N<sub>2</sub> adsorbed on Mo(110) with a precoverage of 4.5 N(CH<sub>3</sub>)<sub>2</sub> nm⁻², slab area 1.12 × 10⁻¹⁴ cm² per cell
functional: rev-vdW-DF2
shortest N-Mo distance (adsorbate N, surface Mo): 2.03 Å
N–N bond length in the adsorbate: 1.32 Å